Simulation summary

| compound | case | method | remark | result |
|---|---|---|---|---|
| Ag_Ti in TiSi2(111) (C54 phase, Si-terminated, site depth 1.8 Å) | unit cell with a < b < c, Ag leaves the site during geometry optimization | rev-vdW-DF2 | the clean surface is partly reconstructed | height of Ag relative to the top atomic plane of the clean surface -0.21 Å; Ag displacement from the ideal lattice site 1.55 Å; distance from the silver atom to its nearest silicon neighbor 2.54 Å; Ag Bader charge -0.19 e; maximum host-atom displacement Δr_max 0.36 Å |
| Ag in place of one Ni atom 0.2 Å below the Al/Ni-terminated NiAl(110) surface | - | rev-vdW-DF2 | - | height of Ag relative to the top atomic plane of the clean surface 0.44 Å; Ag displacement from the ideal lattice site 0.64 Å; distance from the silver atom to its nearest aluminum neighbor 2.62 Å; distance from the silver atom to its nearest nickel neighbor 2.94 Å; Ag Bader charge -0.96 e; maximum host-atom displacement Δr_max 0.11 Å |
| Ag-substituted tetragonal WSi2(112) (Si-terminated, one Si → Ag, site depth 2.5 Å) | - | rev-vdW-DF2 | - | height of Ag relative to the top atomic plane of the clean surface -2.43 Å; Ag displacement from the ideal lattice site 0.12 Å; distance from the silver atom to its nearest silicon neighbor 2.47 Å; distance from the silver atom to its nearest tungsten neighbor 2.72 Å; Ag Bader charge -0.44 e; maximum host-atom displacement Δr_max 0.50 Å |
| silver replacing one host atom in the outermost plane of the palladium (100) surface | - | rev-vdW-DF2 | - | height of Ag relative to the top atomic plane of the clean surface 0.20 Å; Ag displacement from the ideal lattice site 0.20 Å; distance from the silver atom to its nearest palladium neighbor 2.82 Å; Ag Bader charge 0.11 e; maximum host-atom displacement Δr_max 0.05 Å |
| Ag replacing one Si atom in the outermost atomic layer of the Si-terminated (112) surface of tetragonal MoSi2 | - | rev-vdW-DF2 | - | height of Ag relative to the top atomic plane of the clean surface 0.48 Å; Ag displacement from the ideal lattice site 0.53 Å; distance from the silver atom to its nearest silicon neighbor 2.67 Å; distance from the silver atom to its nearest molybdenum neighbor 2.84 Å; Ag Bader charge -0.08 e; maximum host-atom displacement Δr_max 0.25 Å |